Computed values

Crystal & Symmetry & System & Theory & Remark & Result \\
\hline
Cs$_{4}$SiTe$_{4}$ & P-43n, No. 218 & - & r²SCAN+rVV10 & - & highest phonon frequency 351 cm-1; mean phonon frequency 94 cm-1; Debye temperature of the mean phonon frequency 180 K; widest phonon gap 176 cm-1; zero point energy 17.4 meV/atom; isochoric specific heat at 298 K 0.203 J/(g K) \\
BaCaMgSbAs & Cmc2$_{1}$, No. 36 & - & r²SCAN and r²SCAN+rVV10 & - & highest polar longitudinal frequency 296 cm-1 \\
Nb$_{2}$Co$_{2}$InSb (niobium cobalt indium antimonide) & I-42d, No. 122 & mobile electrons & r²SCAN+SOC & The undoped crystal's own electrons and holes change the coefficient by 10 μV/K or more up to 10¹⁸ per cm³ at 600 K and up to 10¹⁹ at 900 K, and the second set's often at heavier doping and lower temperature too. Those values hang on the gap, and on giving electrons and holes the same relaxation time. HSE06 gives these bands a gap of 0.89 eV & Seebeck coefficient at 900 K (doping 1e+18 per cm³) -7 μV/K; Seebeck coefficient at 900 K (doping 1e+19 per cm³) -497 μV/K; Seebeck coefficient at 900 K (doping 1e+20 per cm³) -389 μV/K; Seebeck coefficient at 900 K (doping 1e+21 per cm³) -203 μV/K \\
LiNbO3-type LiTaO$_{3}$ & - & - & DFT (r2SCAN) & - & specific heat at 300 K 0.408 J/(g K) \\
Bi$_{2}$GeO$_{5}$ & Cmc2$_{1}$, No. 36 & mobile electrons & r²SCAN+SOC & - & Seebeck coefficient at 900 K (doping 1e+18 per cm³) -591 μV/K; Seebeck coefficient at 900 K (doping 1e+19 per cm³) -394 μV/K; Seebeck coefficient at 900 K (doping 1e+20 per cm³) -204 μV/K; Seebeck coefficient at 900 K (doping 1e+21 per cm³) -46 μV/K \\
ScPSe2S2 & P-1 & holes & r²SCAN+SOC & - & highest power factor over relaxation time (300 K) 11 ×10¹⁰ W/(m K² s); highest power factor over relaxation time (600 K) 16 ×10¹⁰ W/(m K² s); highest power factor over relaxation time (900 K) 19 ×10¹⁰ W/(m K² s) \\
intermetallic MgHfIrAl & F-43m, No. 216 & - & DFT (r2SCAN) & - & mean longitudinal polar phonon 27 meV \\
NaScAs$_{2}$O$_{7}$ & C2, No. 5 & - & DFT (r2SCAN) & - & highest mode slope 6.4 cm-1/GPa; highest mode Gruneisen parameter 0.69; least Gruneisen parameter of modes from 50 cm-1 -1.9; bulk modulus 100 GPa \\
HgCdTe$_{2}$ (mercury cadmium telluride) & P3m1, No. 156 & - & r²SCAN+SOC & The undoped crystal's own electrons and holes change the coefficient by 10 μV/K or more up to 10¹⁹ per cm³ at 300 K, up to 10¹⁹ at 600 K and up to 10²⁰ at 900 K, and the second set's often at heavier doping and lower temperature too. Those values, of which some even have their sign reversed, hang on the gap, and on giving electrons and holes the same relaxation time. r2SCAN usually makes a gap too narrow. HSE06 gives these bands a gap of 0.34 eV & undoped Seebeck coefficient (300 K) -99 μV/K; undoped Seebeck coefficient (600 K) -87 μV/K; undoped Seebeck coefficient (900 K) -81 μV/K \\
BaRu(AsO4)2 & P-3 & - & DFT (r2SCAN) & - & mean on site force constant (Ba) 56 N/m; mean on site force constant (Ru) 560 N/m; mean on site force constant (As) 721 N/m; mean on site force constant (O) 252 N/m \\
HgZnSe$_{2}$ (mercury zinc selenide) & I-42d, No. 122 & - & r²SCAN and r²SCAN+rVV10 & - & highest polar longitudinal frequency 237 cm-1 \\
In$_{3}$O$_{2}$F$_{5}$ & Pnma, No. 62 & - & DFT (r2SCAN) & - & mean phonon frequency (In) 173 cm-1; mean phonon frequency (O) 462 cm-1; mean phonon frequency (F) 293 cm-1 \\
La4O4S3 & Amm2 & at 600 K & DFT (r2SCAN) & - & median free path (heat carriers) 17 nm; median speed (heat carriers) 2.5 km/s; median lifetime (heat carriers) 6.8 ps \\
Ni7Pt & Fm-3m & - & DFT (r2SCAN) & - & rms displacement along one axis at 298 K (Ni) 0.068 Å; rms displacement along one axis at 298 K (Pt) 0.055 Å \\
GaVO4 & Cmcm & - & DFT (r2SCAN) & - & strongest infrared line 668 cm-1; strongest infrared line's intensity 1528 km/mol; total infrared intensity 5222 km/mol; highest polar longitudinal frequency 1032 cm-1 \\
BaAgSb (barium silver antimonide) & P6$_{3}$/mmc, No. 194 & mobile electrons & r²SCAN+SOC & The undoped crystal's own electrons and holes change the coefficient by 10 μV/K or more up to 10¹⁸ per cm³ at 300 K, up to 10¹⁹ at 600 K and up to 10²⁰ at 900 K, and the second set's often at heavier doping and lower temperature too. Those values, of which some even have their sign reversed, hang on the gap, and on giving electrons and holes the same relaxation time. r2SCAN usually makes a gap too narrow. HSE06 gives these bands a gap of 0.33 eV & Seebeck coefficient at 600 K (doping 1e+18 per cm³) -7 μV/K; Seebeck coefficient at 600 K (doping 1e+19 per cm³) -187 μV/K; Seebeck coefficient at 600 K (doping 1e+20 per cm³) -202 μV/K; Seebeck coefficient at 600 K (doping 1e+21 per cm³) -88 μV/K \\
LaCuIn & P-62m & - & DFT (r2SCAN) & - & phonon energy below which half of the resistivity at 77 K lies 9.3 meV \\
intermetallic YAuSn & P6$_{3}$mc, No. 186 & holes & r²SCAN+SOC & The undoped crystal's own electrons and holes change the coefficient by 10 μV/K or more up to 10²⁰ per cm³ at 300 K, up to 10²⁰ at 600 K and up to 10²⁰ at 900 K, and the second set's often at heavier doping and lower temperature too. Those values, of which some even have their sign reversed, hang on the overlap, and on giving electrons and holes the same relaxation time. r2SCAN can close a real gap. HSE06 gives these bands no gap & highest power factor over relaxation time (300 K) 0.65 ×10¹⁰ W/(m K² s); highest power factor over relaxation time (600 K) 1.4 ×10¹⁰ W/(m K² s); highest power factor over relaxation time (900 K) 4.5 ×10¹⁰ W/(m K² s) \\
C$_{2}$H$_{3}$KN$_{8}$O$_{2}$ & P-1, No. 2 & mobile electrons & r²SCAN+SOC & - & Seebeck coefficient at 600 K (doping 1e+18 per cm³) -709 μV/K; Seebeck coefficient at 600 K (doping 1e+19 per cm³) -510 μV/K; Seebeck coefficient at 600 K (doping 1e+20 per cm³) -312 μV/K; Seebeck coefficient at 600 K (doping 1e+21 per cm³) -116 μV/K \\
Sr$_{4}$Nb$_{2}$O$_{9}$ (strontium niobium oxide) & P6$_{3}$/m, No. 176 & - & DFT (r2SCAN) & - & strongest infrared line 644 cm-1; strongest infrared line's intensity 4750 km/mol; total infrared intensity 12251 km/mol; highest polar longitudinal frequency 789 cm-1 \\
Ba$_{2}$Mo$_{3}$O$_{10}$ (barium molybdenum oxide) & C2/m, No. 12 & at 300 K & r²SCAN+U & - & frequency below which heat is carried (50%) 47 cm-1; frequency below which heat is carried (90%) 296 cm-1 \\
Cd$_{2}$GeSiAs$_{4}$ & I-4, No. 82 & holes & HSE06+SOC & - & highest power factor over relaxation time (300 K) 8.2 ×10¹⁰ W/(m K² s); highest power factor over relaxation time (600 K) 28 ×10¹⁰ W/(m K² s); highest power factor over relaxation time (900 K) 50 ×10¹⁰ W/(m K² s) \\
LaPt2Zn2 & I4/mmm & - & PBEsol+SOC & - & superconducting gap 0.061 meV; London penetration depth 51 nm; coherence length 1400 nm; Sommerfeld coefficient with phonon enhancement 7.4 mJ/(K² mol of formula units); states of both spins at Fermi level 0.42 per eV per atom; plasma energy 4.7 eV \\
CaCrO$_{4}$ (calcium chromium oxide) & I4$_{1}$/amd, No. 141 & holes & r²SCAN+SOC & - & Seebeck coefficient at 900 K (doping 1e+18 per cm³) 883 μV/K; Seebeck coefficient at 900 K (doping 1e+19 per cm³) 685 μV/K; Seebeck coefficient at 900 K (doping 1e+20 per cm³) 487 μV/K; Seebeck coefficient at 900 K (doping 1e+21 per cm³) 291 μV/K \\
Ba2Sr2CaTi5O15 & Pm & - & DFT (r2SCAN) & - & strongest infrared line 75 cm-1; strongest infrared line's intensity 11920 km/mol; total infrared intensity 45876 km/mol; highest polar longitudinal frequency 825 cm-1 \\
Ag$_{2}$GeS$_{3}$ & Cmc2$_{1}$, No. 36 & - & r²SCAN+SOC & The undoped crystal's own electrons and holes change the coefficient by 10 μV/K or more up to 10¹⁸ per cm³ at 900 K, and the second set's often at heavier doping and lower temperature too. Those values hang on the gap, and on giving electrons and holes the same relaxation time. r2SCAN usually makes a gap too narrow. HSE06 gives these bands a gap of 1.62 eV & undoped conductivity over relaxation time (a, 600 K) 0.00061 ×10¹⁸ per Ω m s; undoped conductivity over relaxation time (a, 900 K) 0.021 ×10¹⁸ per Ω m s; undoped conductivity over relaxation time (b, 600 K) 0.00054 ×10¹⁸ per Ω m s; undoped conductivity over relaxation time (b, 900 K) 0.019 ×10¹⁸ per Ω m s; undoped conductivity over relaxation time (c, 600 K) 0.00083 ×10¹⁸ per Ω m s; undoped conductivity over relaxation time (c, 900 K) 0.030 ×10¹⁸ per Ω m s \\
Ag$_{3}$InF$_{7}$ (silver indium fluoride) & Cm, No. 8 & - & DFT (r2SCAN) & - & formation energy -1.8 eV per atom \\
VFe4AlSi2 & R-3m & - & DFT (r2SCAN) & - & mean phonon frequency (V) 285 cm-1; mean phonon frequency (Fe) 281 cm-1; mean phonon frequency (Al) 366 cm-1; mean phonon frequency (Si) 349 cm-1 \\
Ba4HfO6 & R-3c & at 600 K & DFT (r2SCAN) & - & lattice thermal conductivity 1.4 W/(m K); isotopically pure lattice thermal conductivity 1.4 W/(m K); lattice thermal conductivity in 100 nm grains 1.2 W/(m K); lattice thermal diffusivity 0.62 mm²/s; isochoric heat capacity 2.19 MJ/(m³ K); heat capacity weighted anharmonic linewidth percent of frequency 7.0 \\
Mg3Ta6O11 & P-3m1 & - & HSE06+SOC & - & undoped conductivity over relaxation time (600 K) 0.00010 ×10¹⁸ per Ω m s; undoped conductivity over relaxation time (900 K) 0.0072 ×10¹⁸ per Ω m s \\
YFeGe2O7 & C2/m & - & r²SCAN+U & without LO-TO splitting & highest zone-center phonon frequency 873 cm⁻¹ \\
C$_{6}$H$_{6}$BrCdNO$_{3}$ & P-1, No. 2 & mobile electrons & r²SCAN+SOC & The electrons are so heavy that they may hop rather than move in bands, which the calculation assumes & Seebeck coefficient at 900 K (doping 1e+18 per cm³) -738 μV/K; Seebeck coefficient at 900 K (doping 1e+19 per cm³) -540 μV/K; Seebeck coefficient at 900 K (doping 1e+20 per cm³) -340 μV/K; Seebeck coefficient at 900 K (doping 1e+21 per cm³) -136 μV/K \\